Simulation summary

Calculations on the NbNOF$_{6}$(1 1 2) surface (space group P-1, No. 2) with r²SCAN+rVV10 yield a γ$_{surf}$ of 0.2 J m⁻².

Calculations on YGeSiH4BrF2 (space group P2/m) with HSE06 hybrid DFT yield a theoretical smallest direct gap of 3.28 eV and a theoretical SOC-corrected band gap of 3.28 eV.

Calculations on Mg$_{3}$ZnO$_{8}$NH$_{3}$ (space group P2$_{1}$, No. 4) with HSE06 hybrid DFT yield a theoretical smallest direct gap of 3.74 eV.

Calculations on the (11-20) surface of BaNiF6 (space group R-3m) (no spin) with r2SCAN meta-GGA yield an ionization potential of 9.0 eV.

Calculations on TaTi$_{6}$Gd$_{9}$O$_{28}$ (space group P1, No. 1) with r²SCAN, with HSE06's ε∞ yield a static dielectric constant κ of 87.

With r²SCAN, for the best-conducting or the mean polarisation, we obtain for (NH4)4NbW3O12 (space group I-4m2) a lowest plasmon energy for the most conductive or the average polarisation of 2.10 eV.

Calculations on Sc$_{3}$GeSe$_{2}$ (space group Immm, No. 71) with r2SCAN meta-GGA yield a r2SCAN resistivity of a square wire of width 8 nm at 300 K of 29.8 μΩ cm.

Calculations on Zr$_{7}$Li$_{2}$S$_{9}$ (space group P-31m, No. 162) with r2SCAN meta-GGA yield a theoretical energy band gap of 0.0 eV.

Calculations on Mo$_{2}$LiO$_{6}$ (space group P-1, No. 2) with r²SCAN+U yield a shear modulus μ of 57 GPa and a tensile modulus of 146 GPa.

With HSE06 hybrid DFT, we obtain for AlLu$_{5}$TeO$_{12}$ (space group C2, No. 5) an enthalpy of formation of -3.1 eV/atom.

Calculations on YLu$_{3}$C$_{3}$ (space group R3c, No. 161) (temperature: 600, bands: hse06, carriers: holes, doping: 19) with AMSET without the carriers' screening of phonons (r²SCAN's bands fitted to HSE06's, with spin-orbit coupling) yield an AMSET-predicted Seebeck coefficient α at n$_{h}$ = 10¹⁹ cm⁻³ and T = 600 K of 293 μV K⁻¹, a peak thermoelectric power factor (PF) for holes calculated with AMSET at 600 K of 14.6 μW/(cm K²), a p-type PF_max (AMSET, best axis, 600 K) of 15.0 μW/(cm K²), a p-type power factor anisotropy at 600 K (AMSET, best-axis peak over worst-axis value at the same doping) of 1.1 and a ZT_max (p-type, T = 600 K, κ$_{ph}$ assumed) of 0.48.

Calculations on the Tc$_{5}$Si$_{3}$(10-11) surface (space group P6$_{3}$/mcm, No. 193) with r2SCAN meta-GGA yield a γ$_{surf}$ of 2.4 J m⁻².